Computed values

With PBEsol, we obtain for a (11$\bar{2}$0) slab of YPtP (P$\bar{6}$m2) (8.2 Å film) a density of states within about 0.2 eV of the Fermi energy of 0.384 states/eV per atom.
With HISS, we obtain for a (11$\bar{2}$0) slab of Ta$_3$TiC$_4$ (R$\bar{3}$m) (4.7 Å film) a density of states within about 0.2 eV of the Fermi energy of 0.316 states/eV per atom.
Calculations on the (11-20) surface of Ba2Pd6AlSb (R-3m) (10.3 Å film) with r2SCAN (remark: doubtful: the cell's symmetry or starting geometry may have kept it from a lower structure) yield a density of states within about 0.2 eV of the Fermi energy of 0.473 states/eV per atom.
Calculations on La$_2$PdAl$_6$ (P$\bar{3}$m1) with r2SCAN yield a density of states within about 0.2 eV of the Fermi energy of 0.556 states/eV per atom.